First-principles data

crystal & space group & theory & Fermi-level density of states [per eV per atom] \\
\hline
tetragonal SnZr$_2$Sb$_3$ & P$\bar{4}$m2 & r2SCAN & 0.33 \\
orthorhombic PdBiYSe$_3$ & Cmcm & r2SCAN+rVV10 & 0.041 \\
orthorhombic SnFe$_5$U & Pnma & r2SCAN & 0.66 \\
tetragonal BiAu$_4$Mg$_5$ & P4/mmm & r2SCAN & 0.31 \\